Simulation summary

1. bare TiN(100) substrate compared with an amorphous Si₃N₄ substrate exposing 4.3 NH₂ and 4.3 NH sites per nm², initial uptake of bis(ethylcyclopentadienyl)ruthenium after the inhibitor 1,3-dimethylimidazol-2-ylidene (100 Pa; a full layer wherever it stays), precursor partial pressure 10 Pa: transition-state theory on optB88-vdW//r2SCAN+rVV10 (no better than guessing on published processes) (remark: r2SCAN+rVV10 missed its lab check on sticking probabilities; first steps on ideal surfaces, not a film's selectivity; one patch of a glass that a learned potential made; the limits are for a further step that takes 1 s or no time; the slab has a lower form; this approach missed its lab check on selectivity; uptake on Si3N4 is rough; uptake on TiN(100) is rough) lower limit of log10 of the uptake rate on TiN(100) over that on Si3N4 (150 °C) 14.2, upper limit of log10 of the uptake rate on TiN(100) over that on Si3N4 (150 °C) 17.1